Computed values

We ran r²SCAN+U on orthorhombic KNiAsO4·H2O (Pmn21, #31) and found that its electron effective mass along c is 0.44 m0, its electron effective mass m_e* along the a direction is 0.47 m0 and its effective electron mass in the b direction is 0.55 m0.

We ran DFT (r2SCAN) on monoclinic NaGa2VO6 (C2/c, #15) and found that its effective mass of electrons at an angle of 13° to the crystallographic a axis is 2.5 m0, its effective electron mass in the b direction is 2.5 m0 and its electron effective mass m_e* at 13° from the (001) normal is 3.4 m0.

We ran DFT (r2SCAN) on Be5Te3Se2 (I-4m2) and found that its m_e* (∥ ab) is 0.30 m0 and its electron effective mass along c is 3.9 m0.

We ran DFT (r2SCAN) on monoclinic BiRuS (P21/c, #14) and found that its effective electron mass in the b direction is 0.35 m0, its effective mass of electrons at an angle of 8° to the crystallographic a axis is 0.60 m0 and its electron effective mass m_e* at 8° from the (001) normal is 0.77 m0.

When monoclinic MnCrGeF6 (Cc, #9) is calculated with r²SCAN+U, the m_e* at 7° from [101] is 2.8 m0, the effective electron mass in the b direction is 3.9 m0 and the m_e* at 24° from [10−1] is 7.6 m0.

We ran r²SCAN+U on monoclinic AgVP2O7 (P21/c, #14) and found that its electron mass in a direction 18° away from the perpendicular to the b–c plane is 18 m0 and its effective electron mass in the b direction is 35 m0.

We ran r²SCAN+U on rhombohedral CoCr(BO3)2 (R-3, #148) and found that its m_e* (∥ ab) is 3.3 m0 and its electron effective mass along c is 2.4 m0.

We ran r²SCAN+rVV10 on monoclinic K2HgAuCl6 (C2/m, #12) and found that its effective electron mass in the b direction is 2.2 m0 and its electron effective mass along c is 9.0 m0.

When KTmS2 (R-3m) is calculated with DFT (r2SCAN), the m_e* (∥ ab) is 0.49 m0 and the electron effective mass along c is 0.73 m0.

When TlCuMnSe2 (I-4m2) is calculated with DFT (r2SCAN), the m_e* (∥ ab) is 0.30 m0 and the electron effective mass along c is 0.96 m0.

When trigonal NaTlNbCl6 (P-31c, #163) is calculated with r²SCAN+rVV10, the m_e* (∥ ab) is 2.0 m0 and the electron effective mass along c is 1.4 m0.

When trigonal TlTiSbO6 (P312, #149) is calculated with DFT (r2SCAN), the m_e* (∥ ab) is 0.33 m0 and the electron effective mass along c is 0.31 m0.

When monoclinic CuUBr6 (C2, #5) is calculated with r²SCAN+rVV10, the electron effective mass m_e* at 11° from the (001) normal is 4.3 m0, the effective electron mass in the b direction is 7.4 m0 and the effective mass of electrons at an angle of 11° to the crystallographic a axis is 21 m0.

When tetragonal Sr2La2MgMnO8 (P4/mmm, #123) is calculated with r²SCAN+U, the m_e* (∥ ab) is 0.29 m0.

We ran DFT (r2SCAN) on tetragonal BaPuO2N (P4/mmm, #123) and found that its m_e* (∥ ab) is 16 m0 and its electron effective mass along c is 6.5 m0.

When tetragonal Ra2US6 (P42/nmc, #137) is calculated with r²SCAN+rVV10, the m_e* (∥ ab) is 4.9 m0.

When Na3As-type Rb3Sb is calculated with r²SCAN+rVV10, the m_e* (∥ ab) is 0.19 m0 and the electron effective mass along c is 0.14 m0.

When NaCoZnH6 (P312) is calculated with DFT (r2SCAN), the m_e* (∥ ab) is 1.0 m0 and the electron effective mass along c is 0.84 m0.

When tetragonal Bi2InO4Br (P4/mmm, #123) is calculated with DFT (r2SCAN), the m_e* (∥ ab) is 0.22 m0 and the electron effective mass along c is 0.46 m0.

When orthorhombic Ba2La4CuPtO10 (Cmmm, #65) is calculated with DFT (r2SCAN), the effective electron mass in the b direction is 12 m0 and the electron effective mass along c is 35 m0.

We ran r²SCAN+rVV10 on monoclinic Tl3Pb2UTe6 (C2/m, #12) and found that its effective electron mass in the b direction is 2.0 m0, its electron effective mass m_e* along the a direction is 3.4 m0 and its m_e* (⊥ ab) is 31 m0.

We ran r²SCAN+rVV10 on triclinic CsPuBr5 (P-1, #2) and found that its effective mass of electrons in the [10−1] direction is 8.3 m0.

When orthorhombic LiTlUS3 (Cmcm, #63) is calculated with DFT (r2SCAN), the electron effective mass m_e* along the a direction is 2.1 m0, the electron effective mass along c is 2.6 m0 and the effective electron mass in the b direction is 6.1 m0.

We ran DFT (r2SCAN) on tetragonal BaSrTi2N4 (P4mm, #99) and found that its m_e* (∥ ab) is 0.22 m0.